Computed values

With HSE06 hybrid DFT, we obtain for Sn on As's site in Al8SbAs7 (space group F-43m) (an ordered alloy, on the 24g site with 4 Al neighbours at a mean 2.47 Å) a dNN(Sn–Al) at q = +1 of 2.61 Å, a magnitude of the Sn displacement from its lattice site for defect charge +1 of 0.23 Å, a dNN(Sn–Al) at q = 0 of 2.60 Å, a magnitude of the Sn displacement from its lattice site for defect charge 0 of 0.11 Å, a dNN(Sn–Al) at q = -1 of 2.55 Å and a magnitude of the Sn displacement from its lattice site for defect charge -1 of 0.02 Å.